DFT results

We ran r2SCAN+rVV10 on the ruthenium interstitial in cubic CdTe (remark: this charge state isn't settled) and found that its Bader charge of the Ru atom (defect charge +2) is 0.32 e.